Calculations on diffusion of the O interstitial or interstitialcy along the Σ11 (113)[1-10] symmetric tilt grain boundary in rock-salt TiN with RPBE (remark: not checked against measurements) yield a segregation energy relative to the same defect in bulk TiN (negative = favourable) of -5.85 eV.